Calculated properties

SnTi$_2$ZrS$_8$ (No. 12), +1.5% shear deformation between [010] and [001] | DFT-PBEsol | density of states within about 0.4 eV of the Fermi level 0.214 states/eV per atom | energy relative to the unstrained cell 0.264 meV/atom | shear stress 0.268 GPa
Ag$_3$FeF$_7$ (No. 65) | WC | density of states within about 0.4 eV of the Fermi level 0.528 states/eV per atom | spin polarisation near the Fermi level 36.00 % | largest spin moment on one atom 3.971 μB